Simulation summary

PBE+U predicts that Eu4SrBr10 (R-3m) has a cell volume per atom of 34.3 Å3/atom.

As measured, SrZrO3 (Pnma) has a density of 5.48 g/cm³. GGA-PBEsol gives SrZrO3 (Imma) a ρ of 5.477 g/cc, an average nearest-neighbor distance of 2.170 Å, a unit-cell parameter a of 5.801 Å, a b lattice parameter of 8.145 Å, a c-axis length of 5.822 Å and an average of the 6 shortest interatomic distances from the Zr site of 2.091 Å.